Calculated properties

r2SCAN meta-GGA predicts that an O atom (bonded to 3 In and 1 Ga; to 3 In without the defect; 3.20 Å from the defect) at interstitial H (charge -1; as a hydroxyl; nearest metals In at 2.6 Å, In at 2.6 Å, In at 2.9 Å, In at 3.2 Å and In at 3.5 Å) in amorphous ternary oxide containing indium and gallium in a mole ratio of 3 to 1 (remark: not checked against measurements; a learned potential made the glass; metals trap two of the electrons, and in HSE06 such forms are almost never as stable as charge +1; without the cell's charged background, about 0.2 eV higher per unit of positive charge; with the core hole its sign may differ) has an initial-state oxygen 1s core-electron binding energy minus its mean value in the film without defects of -0.19 eV and an O 1s BE shift (initial state only, same atom, defective minus pristine) of -0.13 eV.
r2SCAN molecular dynamics predicts that the recoil ejection of H from the surface of H-terminated Si(110) (one H per surface Si) after addition of 3.2 HCl per nm² (individual trajectory of hydrogen recoiling perpendicularly outward from 0.97 Å below the slab's highest atom, initial kinetic energy 4.168 eV, 1 H–Si bond to the surface, 0 K, 1.25 nm² cell) has an outward normal displacement of H at t = 1.95 fs of 0.54 Å, an outward normal displacement of H at t = 4.18 fs of 1.06 Å, an outward normal displacement of H at t = 7.2 fs of 1.55 Å, an outward normal displacement of H at t = 11.71 fs of 2.01 Å, an outward normal displacement of H at t = 19.15 fs of 2.51 Å and an outward normal displacement of H at t = 29.19 fs of 3.07 Å.
rev-vdW-DF2 gives N2O* → N2* + O* on Rh(111) precovered with 9.9 O/nm² (1.01 nm² surface supercell) (remark: not checked against measurements; the layer rearranges into a higher form than its reference, and a lower one may exist; the search may have missed a lower arrangement of the layer) a reaction energy with each species adsorbed separately of -1.22 eV.
HSE06 on r2SCAN geometries gives an O atom (bonded to 2 Ga and 1 Zn; to 2 Ga and 2 Zn without the defect; 2.71 Å from the defect) at an O vacancy holding two H (charge 0; as two H on metals; the missing O was bonded to 1 In, 1 Ga and 2 Zn; nearest metals Zn at 1.9 Å, Zn at 2.0 Å, In at 2.2 Å, Ga at 2.3 Å and Ga at 3.6 Å) in amorphous multicomponent oxide with In, Ga and Zn cations in a mole ratio of 1:4:1 (remark: such values missed their lab check; a learned potential made the glass; includes a lasting rearrangement of the glass) a ¹⁷O NMR quadrupolar coupling parameter C_Q of 5.24 MHz.
r2SCAN+rVV10 predicts that Zn and W co-doped wurtzite AlN (12.5% and 4.17% of cation sites, respectively) (zero pressure, single Al40Zn6W2N48 SQS realization, uniform (no nucleation or domain walls) switching through the layered hexagonal structure) (remark: not checked against measurements) has a ferroelectric switching barrier of 189.5 meV per formula unit, an E_reversed − E_initial (dopants fixed in place) of 3.7 meV per formula unit and a spontaneous polarization Ps (half the switched charge along c) of 131.3 μC cm⁻².
r2SCAN+rVV10 predicts that the band of the symmetric Hf-O stretch of OH bonded to two Hf (mixed with the Hf-O stretch of OH bonded to Hf; one mode per cell) at the reacting site before the step O-H* + MoO2Cl2 → O-MoO2Cl* + HCl on amorphous HfO2 slab bearing 6.7 OH per square nanometer of surface (1.2 nm² supercell) (remark: not checked against measurements; one small patch, and a learned potential made the glass; less sure, as it couples to atoms that were held) has an IR intensity per cell with the field normal to the surface of 19 km/mol.
RPBE//r2SCAN+rVV10 predicts that the etch step CF4(g) → CF3 (on 1 Au) + F (on 3 Au) (CF4 breaking its C-F bond) on adsorbate-free Au(111) (surface unit cell of 1.16 nm²) (remark: not checked against measurements) has a ΔE‡ relative to the adsorbed state of 2.86 eV, a TS energy relative to separated reactants of 3.03 eV, a reverse reaction barrier of 0.87 eV and an effective activation energy Ea,eff (largest uphill climb from any state to a later one) of 3.03 eV.
DD-r2SCAN gives Zn replacing Ga complexed with Cd replacing Ga in hexagonal gallium nitride (overall spin moment 2 μB when the defect charge is 0, 1 μB when it is -1) (remark: from an extrapolated curve; such barriers missed their lab check, and real ones can be far lower) a ΔEb for hole capture, q = -1 (classical, from potential energy curves along the configuration coordinate) of 0.08 eV and a ΔEb for h⁺ capture (Marcus), initial charge state -1 of 0.03 eV.